LDA run on β-Ga2O3 in C2/m finished: closest atom–atom distance = 1.820 Å
SevenNet-l3i5+D3(BJ) (machine-learned potential) run on YSc3AlN5 in Imm2, No. 44 finished: mean atomic volume = 11.4 Å³/atom
PBEsol run on C7Si in P3m1, (11-20) surface, 6.6 Å film finished: workfunction = 5.12 eV
PBEsol run on tetragonal rutile vanadium dioxide, (001) surface, 5.6-Å-thick slab finished: density of states within about 0.2 eV of the Fermi energy = 0.489 states/eV per atom, electron spin polarization in an energy window around E_F = 93.02 %, maximum site-projected spin moment = 1.096 μ_B
MACE-MPA-0 (machine-learned potential) run on Al2B3N5 in C2, No. 5, neutral N vacancy defect (site 2 of 3), relative to the pure elements, supercell of 30 atoms finished: defect formation energy = 4.93 eV
PBE run on BN in F-43m, (110) surface, 5.1 Å film finished: IP = 6.46 eV
PBEsol run on moganite (silica), (001) surface, 13.7-Å-thick slab finished: IP = 6.76 eV [measured: SiO2 (amorphous): ionisation energy 9.4 eV]
PET-OMat-S (machine-learned potential) run on RuSbAs in Pmn21, Ge substituting for As, under -1% of biaxial strain in the (010) plane (on the ordered crystal's own axes), 1 in 8 finished: substitution energy E_sub = 0.55 eV
PBEsol run on B2 cesium hydride (remark: doubtful: it includes the strain energy of another functional's geometry) finished: ΔE_f = -0.17 eV atom⁻¹ [measured: CsH (cubic, Fm-3m): formation enthalpy -54 kJ/mol, or -0.28 eV/atom (298 K)]
PET-MAD-S 1.6 (machine-learned potential) run on TaWMo in Fmm2, No. 42 finished: mean atomic volume = 16.5 Å³/atom
vdW-DF-cx run on CsNbWO6 in Imma, neutral O vacancy (next to 2 Nb), 36-atom cell (remark: doubtful) finished: cell spin magnetic moment = 1.985 μ_B
PBEsol run on Sc3InAlN5 in I4mm, No. 107, (110) surface, 6.7-Å-thick slab finished: nearest-neighbor distance averaged over all atoms = 2.112 Å, slab thickness between the outermost nuclei = 4.671 Å, closest atom–atom distance = 1.930 Å
PBEsol run on AlAs (aluminum arsenide), (10-10)-cut slab, ca. 14 Å thick, outermost arsenic exchanged for phosphorus finished: conduction band minimum below the vacuum level = 4.00 eV
PBE+D3(BJ) run on HfSTe in P3m1, No. 156, atomically thin sheet, 1L nanosheet finished: nearest-neighbor distance averaged over all atoms = 2.651 Å, vertical distance between the top and bottom atoms = 3.219 Å, a = 3.755 Å
PBE run on Li4CdP2 in R-3m, No. 166, (11-20) surface, 4.4-Å-thick slab finished: theoretical smallest direct gap = 1.364 eV
SevenNet-l3i5 (machine-learned potential) run on Ca4CTeI2 in C2/m (remark: without LO-TO splitting) finished: highest optical phonon frequency at Γ = 476 cm-1